First-principles data

When a Rh-on-In substitution in indium gallium zinc oxide (space group R3m) (ordered model, charge q = 0, n_def = 1×10²⁰ cm⁻³) is calculated with r2SCAN + T-matrix and Boltzmann transport (remark: this method missed its lab check; the real, disordered material conducts heat much less well), the mean phonon-defect scattering rate from the force-constant change alone (0.5 THz) is 0.0035 ns⁻¹, the mean phonon-defect scattering rate from the force-constant change alone (1 THz) is 0.054 ns⁻¹, the mean phonon-defect scattering rate from the force-constant change alone (1.5 THz) is 0.29 ns⁻¹, the mean phonon-defect scattering rate from the force-constant change alone (2 THz) is 0.97 ns⁻¹, the mean phonon-defect scattering rate from the force-constant change alone (3 THz) is 29 ns⁻¹ and the mean phonon-defect scattering rate from the force-constant change alone (4 THz) is 29 ns⁻¹.
When interstitial Fe in wurtzite zinc(II) oxide (1 × 10^20 defects per cm^3, each with charge +3 and 5 unpaired electrons, no phonon scattering by free carriers) is calculated with HSE06 (partly with r2SCAN force constants) + T-matrix and Boltzmann transport (remark: the same calculation in r2SCAN missed its lab check on dopants that give free carriers; the defect's scattering is probably a little low; leaves out scattering by the defect's spin or reorientation), the mean phonon-defect scattering rate from the force-constant change alone (1.5 THz) is 70 ns⁻¹, the mean phonon-defect scattering rate from the force-constant change alone (2 THz) is 150 ns⁻¹, the mean phonon-defect scattering rate from the force-constant change alone (3 THz) is 120 ns⁻¹ and the mean phonon-defect scattering rate from the force-constant change alone (4 THz) is 150 ns⁻¹.
We ran r2SCAN + T-matrix and Boltzmann transport on N on Se's site in zinc-blende ZnSe (space group F-43m) (charge -1, no free-carrier scattering, 1e20 defects/cm³) (remark: this method missed its lab check on dopants that give free carriers; the defect's scattering is probably a little low) and found that its mean phonon-defect scattering rate from the force-constant change alone (0.5 THz) is 0.014 ns⁻¹, its mean phonon-defect scattering rate from the force-constant change alone (1 THz) is 0.45 ns⁻¹, its mean phonon-defect scattering rate from the force-constant change alone (1.5 THz) is 4.7 ns⁻¹, its mean phonon-defect scattering rate from the force-constant change alone (2 THz) is 29 ns⁻¹ and its mean phonon-defect scattering rate from the force-constant change alone (3 THz) is 100 ns⁻¹.
When Se on O's site in monoclinic HfO2 (space group P21/c) (threefold O site, neutral, Se relaxed off the site, 1e20 defects/cm³) is calculated with PBEsol (partly with r2SCAN force constants) + T-matrix and Boltzmann transport (remark: the same calculation in r2SCAN missed its lab check; the host's anharmonic force constants fit less well than usual), the mean phonon-defect scattering rate from the force-constant change alone (1.5 THz) is 3.8 ns⁻¹, the mean phonon-defect scattering rate from the force-constant change alone (2 THz) is 16 ns⁻¹, the mean phonon-defect scattering rate from the force-constant change alone (3 THz) is 61 ns⁻¹, the mean phonon-defect scattering rate from the force-constant change alone (4 THz) is 72 ns⁻¹, the mean phonon-defect scattering rate from the force-constant change alone (6 THz) is 120 ns⁻¹ and the mean phonon-defect scattering rate from the force-constant change alone (8 THz) is 130 ns⁻¹.
When C on O's site in beta-Ga2O3 (space group C2/m) (threefold (two tetrahedral Ga neighbors) O site, charge -1, 1 unpaired electron, no free-carrier scattering, 1e20 defects/cm³) is calculated with PBEsol (partly with r2SCAN force constants) + T-matrix and Boltzmann transport (remark: the same calculation in r2SCAN missed its lab check on dopants that give free carriers; the defect's scattering is probably a little low; leaves out scattering by the defect's spin or reorientation; the longest shear waves are probably too slow), the mean phonon-defect scattering rate from the force-constant change alone (1 THz) is 0.11 ns⁻¹.
We ran r2SCAN + T-matrix and Boltzmann transport on interstitial Cu in cubic diamond (carbon) (uncharged, spin moment 1 μ_B per defect, 1e20 defects per cm³) (remark: this method missed its lab check; leaves out scattering by the defect's spin or reorientation; rough, as its electronic state depends on the k-points; rough, as an atom is too loosely held to be harmonic; the force constants are rough) and found that its mean phonon-defect scattering rate from the force-constant change alone (4 THz) is 35 ns⁻¹, its mean phonon-defect scattering rate from the force-constant change alone (6 THz) is 13 ns⁻¹, its mean phonon-defect scattering rate from the force-constant change alone (8 THz) is 83 ns⁻¹, its mean phonon-defect scattering rate from the force-constant change alone (12 THz) is 230 ns⁻¹, its mean phonon-defect scattering rate from the force-constant change alone (16 THz) is 170 ns⁻¹ and its mean phonon-defect scattering rate from the force-constant change alone (24 THz) is 170 ns⁻¹.
We ran r2SCAN + T-matrix and Boltzmann transport on a Ca-on-In substitution in cubic indium sesquioxide (In site with C2 symmetry, charge state +1, free-carrier scattering neglected, defect concentration 1 × 10²⁰ cm⁻³) (remark: this method missed its lab check on dopants that give free carriers; the defect's scattering is probably a little low) and found that its mean phonon-defect scattering rate from the force-constant change alone (0.5 THz) is 0.099 ns⁻¹, its mean phonon-defect scattering rate from the force-constant change alone (1 THz) is 1.6 ns⁻¹, its mean phonon-defect scattering rate from the force-constant change alone (1.5 THz) is 10 ns⁻¹, its mean phonon-defect scattering rate from the force-constant change alone (2 THz) is 41 ns⁻¹, its mean phonon-defect scattering rate from the force-constant change alone (3 THz) is 73 ns⁻¹ and its mean phonon-defect scattering rate from the force-constant change alone (4 THz) is 75 ns⁻¹.